Computed values

Calculations on substitutional Mg on an In site near the amorphous HfO$_2$/amorphous In$_3$GaZn$_2$O$_8$ interface (interface 2, depth 1.1 Å into a-In$_3$GaZn$_2$O$_8$, 6 oxygen neighbors) with DFT (r2SCAN) (remark: one site in one model; shallow levels aren't counted) yield a stable charge with the Fermi level at the VBM of amorphous In3GaZn2O8 of 1 e and a stable charge with the Fermi level at the CBM of amorphous In3GaZn2O8 of -1 e.
With rev-vdW-DF2, we obtain for the reaction SiH3CH3* → CH3* + SiH3* on Si-terminated TaSi2(10-12) precovered with 17.7 Ta per nm² (1.53 nm² cell) (remark: this method missed its lab check on clean surfaces' barriers; the layer has a lower arrangement that the search missed; the barrier may be too high, as the path starts above the reactants' lowest state; the clean surface's value is doubtful) an energy of the transition state less that on the clean surface, both relative to the gas of -2.47 eV.